Calculated properties

Q: What does DFT-r2SCAN give for Y3Zn3Ge (Imm2)?
A: The states at the Fermi level is 0.63 per eV per atom.

Task: estimate the DFT-r2SCAN result for Ca3Pt3Cu intermetallic (Cmcm).
Answer: nearest neighbours (Pt–Cu) 2.54 Å, nearest neighbours (Pt–Pt) 2.66 Å and nearest neighbours (Ca–Pt) 2.93 Å

Q: What does DFT-r2SCAN give for Ta5Ru6In intermetallic (P2/m)?
A: The absorption of a small sphere in water (400 to 700 nm) is 7.6 μm²/μm³ and the absorption of a small sphere in water (700 to 1350 nm) is 4.3 μm²/μm³.

Q: What does DFT-r2SCAN give for MoCrSi4 (molybdenum chromium silicide) (P4/mmm)?
A: The bulk modulus is 215 GPa.

Q: What does DFT-r2SCAN give for Mg3CoPt12 intermetallic (P4/mmm)?
A: The nearest neighbours (Co–Pt) is 2.73 Å, the nearest neighbours (Pt–Pt) is 2.73 Å and the nearest neighbours (Mg–Pt) is 2.76 Å.

Task: estimate the DFT-HSE06 result for Rb2MoIBr5 (I4mm).
Answer: sizes of the largest moments within atomic spheres (Mo) 1.50 μB

Q: What does DFT-r2SCAN give for MgPt2Al intermetallic (P4/mmm)?
A: The formation energy is -1.0 eV/atom.

Task: estimate the r2SCAN+rVV10 result for CuSbSe2 (Pm).
Answer: states at the Fermi level 0.025 per eV per atom